## KBaMo₆Se₆ (space group P6̄)
HSE06 results
atomic volume: 22.8 Å³/atom

## ScInSe2 (space group R3m)
r2SCAN results
formation energy: -1.36 eV/atom